Calculated properties

InGaZnO₄ (indium gallium zinc oxide), struck O lattice atom, layered, Ga/Zn-ordered structure, axes b < a < c, bonded to 3 In and 1 Zn, 182-atom cell at 0 K, kicked about 3° off [010], 43° from pointing at a bonded neighbour, on a line that passes 0.2 Å from the O atom 3.3 Å ahead, one trajectory after a recoil of 14.3 eV
functional: r2SCAN molecular dynamics
number of Ga lattice sites left unoccupied: 0.00
number of In lattice sites left unoccupied: 0.00
number of O lattice sites left unoccupied: 1
number of Zn lattice sites left unoccupied: 0.00
number of displaced atoms remaining (interstitial, off-site or antisite): 2
number of same-species replacements: 0.00

cubic GaP (gallium monophosphide) [F4̄3m, #216], struck Ga lattice atom, single 27.1 eV recoil along [-1 0.15 0.55] in a 144-atom cell at 0 K, 4-fold P coordination, launched 46° from the vector to a bonded neighbour, initial line of flight passing 1.1 Å from the P atom 4.4 Å ahead
functional: r2SCAN molecular dynamics
remark: may depend on the cell's size, as an interstitial ended nearer an image of its vacancy
number of Ga lattice sites left unoccupied: 1
number of P lattice sites left unoccupied: 0.00
number of displaced atoms remaining (interstitial, off-site or antisite): 1
number of same-species replacements: 1
final PKA displacement: 6.5 Å